{"compound": "β-Si3N4(10-10) slab capped with 4.5 NH2/nm² and 4.5 NH/nm²", "system": "etch step (*N)Si(OH)3 + H2O(g) + H2O(g) → *NH + H2O(g) + Si(OH)4(g) (H2O breaking the last Si-N back bond, with a second H2O as the proton's relay; once the site has reacted with 2 H2O; the site also has a dative bond to *NH2), 1.32 nm² surface cell", "method": "HSE06-D3(BJ)//r2SCAN+rVV10 with a CCSD(T) cluster correction", "remark": "not checked against measurements", "co-adsorption energy of both molecules before reaction (negative if bound) [eV]": -1.27, "reaction energy (from the separated reactants to the separated products) [eV]": -0.16, "reaction energy (from the separated reactants to the adsorbed products, before desorption) [eV]": -1.68, "desorption energy of both gaseous products [eV]": 1.52}
{"compound": "(101)-oriented SiO2 in the alpha-cristobalite phase with 4.9 surface F atoms per nm²", "system": "etch step (*O)3SiF + HF(g) + NH3(g) → (*O)2SiF2 + *OH + NH3(g) (HF breaking the Si-O back bond, with NH3 as the proton's relay), 1.63 nm² surface cell", "method": "HSE06-D3(BJ)//r2SCAN+rVV10", "remark": "not checked against measurements", "co-adsorption energy of both molecules before reaction (negative if bound) [eV]": -1.01, "reaction energy (from the separated reactants to the separated products) [eV]": -0.26, "reaction energy (from the separated reactants to the adsorbed products, before desorption) [eV]": -0.69, "desorption energy of the gaseous product [eV]": 0.43}
{"compound": "Ge(100)(2×1) with two H atoms per dimer (one on each Ge)", "system": "etch step (*Ge)2Ge(OH)2 + H2O(g) + NH3(g) → (*Ge)Ge(OH)3 + *GeH + NH3(g) (H2O breaking the Ge-Ge back bond, with NH3 as the proton's relay; once the site has reacted with 1 H2O), 1.28 nm² surface cell", "method": "RPBE//r2SCAN+rVV10", "remark": "not checked against measurements", "co-adsorption energy of both molecules before reaction (negative if bound) [eV]": -0.40, "reaction energy (from the separated reactants to the separated products) [eV]": 0.72, "reaction energy (from the separated reactants to the adsorbed products, before desorption) [eV]": 0.51, "desorption energy of the gaseous product [eV]": 0.22}
{"compound": "a-Si2N2O with coverages of 1.7 nm⁻² for NH2, 3.4 nm⁻² for OH and 3.4 nm⁻² for NH", "system": "etch step (*N)(*O)2Si(NH2) + HF(g) + NH3(g) → (*N)(*O)2SiF + NH3(g) + NH3(g) (HF replacing NH2, with NH3 as the proton's relay), Si site with initial bond lengths Si-O 1.63, 1.64 Å and Si-N 1.71, 1.72 Å, breaking the 1.71 Å bond, 1.18 nm² cell", "method": "rev-vdW-DF2//r2SCAN+rVV10", "remark": "not checked against measurements; a proton is already shared or passed in the adsorbed state; one patch of a glass that a learned potential made; one site of one small amorphous model; other bonds change too; the surface is metastable, as it has a lower form", "co-adsorption energy of both molecules before reaction (negative if bound) [eV]": -1.67}
{"compound": "fluorinated bixbyite Y2O3(111), with 9.3 F per nm²", "system": "etch step *YF2 + *O + HF(g) + H2O(g) → *YF2-F + *O-H + H2O(g) (HF splitting its H-F bond over YF2 and O, with H2O as the proton's relay), at a site with one Y that starts bonded to O at 2.20, O at 2.22, O at 2.28, O at 2.33, F at 2.29 and F at 2.38 Å, 1.94 nm² cell", "method": "rev-vdW-DF2//r2SCAN+rVV10", "remark": "not checked against measurements; the surface has many forms, and lower ones may exist", "co-adsorption energy of both molecules before reaction (negative if bound) [eV]": -1.15, "reaction energy (from the separated reactants to the separated products) [eV]": -1.43, "reaction energy (from the separated reactants to the adsorbed products, before desorption) [eV]": -1.99, "desorption energy of the gaseous product [eV]": 0.56}
{"compound": "Si(100)-(2×1), with one H on each dimer atom", "system": "etch step (*Si)2(*SiH)SiF + HF(g) + H2O(g) → (*Si)2SiF2 + *SiH2 + H2O(g) (HF breaking the Si-Si dimer bond, with H2O as the proton's relay), 1.18 nm² cell", "method": "rev-vdW-DF2//r2SCAN+rVV10", "remark": "not checked against measurements", "co-adsorption energy of both molecules before reaction (negative if bound) [eV]": -0.83}
{"compound": "hydroxylated m-ZrO2(-111), 2.3 terminal OH, 2.3 bridging OH and 2.3 H2O nm⁻²", "system": "etch step *Zr + *OH + HCl(g) + H2O(g) → *Zr-Cl + H2O(g) + H2O(g) (HCl turning OH into H2O, with H2O as the proton's relay), 1.33 nm² surface cell", "method": "r2SCAN+rVV10", "remark": "not checked against measurements", "co-adsorption energy of both molecules before reaction (negative if bound) [eV]": -1.45, "reaction energy (from the separated reactants to the separated products) [eV]": -0.42, "reaction energy (from the separated reactants to the separated products, at the best site found) [eV]": -0.49, "reaction energy (from the separated reactants to the adsorbed products, before desorption) [eV]": -2.06, "desorption energy of both gaseous products [eV]": 1.65}
{"compound": "Si0.5Ge0.5(100), with OH on each dimer's Si and H on its Ge, on alternate sides of the row", "system": "etch step (*GeH)(*Si)2Si(OH) + H2O(g) + H2O(g) → (*Si)2Si(OH)2 + *GeH2 + H2O(g) (H2O breaking the Si-Ge dimer bond, with a second H2O as the proton's relay), at the Si that starts bonded to O at 1.66, Si at 2.35, Si at 2.36 and Ge at 2.47 Å, whose 2.47 Å bond breaks, 1.22 nm² cell", "method": "HSE06-D3(BJ)//r2SCAN+rVV10 with a ωB97M-V cluster correction", "remark": "not checked against measurements; one random arrangement of the alloy", "co-adsorption energy of both molecules before reaction (negative if bound) [eV]": -1.24, "reaction energy (from the separated reactants to the separated products) [eV]": -1.10, "reaction energy (from the separated reactants to the adsorbed products, before desorption) [eV]": -1.42, "desorption energy of the gaseous product [eV]": 0.31}